At the r²SCAN level, a neutral O interstitial in BaGa2Si2 (Cmcm) (30-atom cell) shows a largest atomic shift in the host crystal of 0.349 Å.
According to r²SCAN, a neutral Pt interstitial in Hf2PtAl2 (P4/mbm) (40-atom cell) has a largest atomic shift in the host crystal of 1.206 Å.
At the r²SCAN level, the neutral point defect V_Ta (9-fold site) in Ta3Cu2 (I4/mmm, No. 139) (supercell size: 25 atoms) shows a largest atomic shift in the host crystal of 0.216 Å.
At the r²SCAN level, a neutral N interstitial in La8RhGe5 (I-4) (28-atom cell) shows a largest atomic shift in the host crystal of 1.198 Å.
According to r²SCAN, the neutral point defect N_i in Mg14InSn (P4/mmm, No. 123) (supercell size: 32 atoms) has a largest atomic shift in the host crystal of 0.106 Å.
According to r²SCAN, a neutral Ar interstitial in HgCrF6 (R-3) (32-atom cell) has a largest atomic shift in the host crystal of 1.072 Å.
According to HSE, the neutral point defect V_O (3-fold site) in Li2SO4 (lithium sulfate) (Cmcm, No. 63) (supercell size: 42 atoms) has a largest atomic shift in the host crystal of 0.242 Å.
At the r²SCAN level, the neutral point defect P_i in Ca2GeP2 (Cmc21, No. 36) (supercell size: 30 atoms) shows a largest atomic shift in the host crystal of 0.826 Å.
According to r²SCAN, the neutral point defect V_Sn (site 5 of 5) in Sn5Ge3Si4 (P3m1, No. 156) (supercell size: 36 atoms) has a largest atomic shift in the host crystal of 2.567 Å.
According to r²SCAN, the neutral point defect P_i in ordered In0.4Al0.6P0.8Sb0.2 (Cm, No. 8) (supercell size: 30 atoms) has a largest atomic shift in the host crystal of 1.019 Å.
At the r²SCAN level, the neutral point defect Se_i in ordered Cd0.25Hg0.75Se0.25Te0.75 (Amm2, No. 38) (supercell size: 32 atoms) shows a largest atomic shift in the host crystal of 1.027 Å.
According to r²SCAN, the neutral point defect Al_i in Y3Ir2NiAl3 (P31m, No. 157) (supercell size: 27 atoms) has a largest atomic shift in the host crystal of 0.875 Å.
At the r²SCAN level, the neutral point defect Zn_i in LaScZn2 (P4/mmm, No. 123) (supercell size: 32 atoms) shows a largest atomic shift in the host crystal of 0.369 Å.
According to r²SCAN, the neutral point defect H_i in K2MgCoH6 (P-3, No. 147) (supercell size: 30 atoms) has a largest atomic shift in the host crystal of 0.788 Å.
At the r²SCAN level, a neutral Li interstitial in AgAlSiTe4 (I-4) (35-atom cell) shows a largest atomic shift in the host crystal of 0.136 Å.
At the r²SCAN level, the neutral point defect Te_i in ordered Mg0.125Zn0.875Se0.125Te0.875 (Cm, No. 8) (supercell size: 32 atoms) shows a largest atomic shift in the host crystal of 1.230 Å.